DFT results

Cd1 Mg2 Se3(010) surface (Cc), 6.3 Å thick layer
functional: N12-SX
CBM depth below vacuum: 3.14 eV

Al5P4Sb (I-4), (100) surface, 8.8 Å film
functional: HISS+SOC
theoretical energy band gap: 0.68 eV

Ag1 La1 Y1 Zn1 (P4mm), Ag_i^{×}, periodic cell with 32 atoms
functional: HSEsol
density of states within about 0.4 eV of the Fermi energy: 0.675 states/eV per atom

zinc-blende BePo (F-43m), H_i^{×}, periodic cell with 32 atoms
functional: r2SCAN meta-GGA
max. displacement of host atoms: 0.020 angstrom